DFT results

When Mg7Ga intermetallic (space group Fm-3m, #225) is calculated with r²SCAN, the V/N is 21.6 Å³ per atom.
When CaGeO3 wollastonite (space group P-1) (wavelength: 193, thickness: 2000, diameter: 50, bias: 3, gap: HSE06, bands: semilocal, electron mobility: 32) is calculated with a device simulation on DFT inputs (remark: with an input set by hand), the μ_e in the photodiode is 32.0 cm²/Vs.
We ran r²SCAN on wurtz-stannite Ag2CdGeS4 and found that its V/N is 23.0 Å³ per atom.
We ran r²SCAN on NaGa4 intermetallic (space group I4/mmm, #139) and found that its net magnetic moment μ is 0.00 μB/atom.
When the gallium tantalum nitride GaTaN2 (space group P6_3/mmc, #194) is calculated with r²SCAN, the ΔH_f is -0.70 eV atom⁻¹.
We ran r²SCAN+U+rVV10 on nickel orthogermanate (space group Fd-3m, #227) and found that its four-phonon scattering fraction for heat-carrying modes at 300 K from the Boltzmann transport equation with r2SCAN+U is 3.0 % and its mean free path at which the normalized cumulative κ_ph reaches 0.5 at 300 K in r²SCAN+U BTE calculations is 194.2 nm.
When fresnoite-type Tl2V3O8 is calculated with r²SCAN+U, the density ρ is 5.29 g/cc and the decomposition energy ΔE_d (compound minus competing phases) is -16 meV per atom.
We ran Boltzmann equation in r²SCAN on K2ThTe3 (space group C2/m) and found that its coherence fraction κ_C/(κ_P + κ_C) at 300 K from r2SCAN BTE calculations is 8.92 %, its maximum-to-minimum directional phonon thermal conductivity ratio at 300 K from the r²SCAN functional is 2.01, its lattice thermal conductivity along the least conductive direction at 300 K (r2SCAN) is 0.69 W/(m K), its mean phonon Γ/ω (r2SCAN, 300 K) is 2.5 % and its average lattice thermal conductivity at 300 K from the Boltzmann transport equation with r2SCAN is 1.05 W/(m K).
When Sr3Ni4As4 (space group Immm) is calculated with r²SCAN, the ΔH_f is -0.79 eV atom⁻¹.
When Ti2WIn intermetallic (space group P4/mmm, #123) is calculated with Eliashberg theory (on r²SCAN's linear response, with PBEsol's spin-orbit correction), the Sommerfeld constant from r2SCAN with any spin-orbit coupling correction included is 8.95 mJ/(mol K²), the r2SCAN superconducting critical temperature from the anisotropic Eliashberg equations with any spin–orbit coupling (SOC) correction applied is 1.1 K, the λ_ep is 0.44, the isotropic Eliashberg T_c (r2SCAN, SOC-corrected where applicable) is 0.7 K, the London magnetic penetration depth of the defect-free crystal (r2SCAN plus any SOC correction) is 64 nm and the ξ_0 (clean limit, r2SCAN + any SOC correction) is 531 nm.
We ran r²SCAN on half-Heusler ZrPtSn and found that its V/N is 21.6 Å³ per atom.
When the (010) surface of YZr3N4 (space group Cmmm) is calculated with r²SCAN, the surface energy is 1.47 J m-2.
When Sc5MgZn6 intermetallic (space group Immm, #71) is calculated with Meep, on r²SCAN, the dense-line contrast of the mask is 92.3 % and the reticle-induced offset in best focus between two pitches is 13.3 nm.
When Sc2Co2Ni15 (space group R-3m) is calculated with r²SCAN, the ΔH_f is -0.13 eV atom⁻¹.
We ran strained cells' levels (r²SCAN, without spin-orbit coupling) on Cu2Ga2Te3S (space group C2) and found that its deformation potential constant for holes is 2.1 eV.
We ran isotropic Eliashberg theory in r²SCAN on the scandium silicide Sc5Si6 (space group Cmmm, #65) and found that its superconducting transition temperature from isotropic Eliashberg theory is 0.0 K.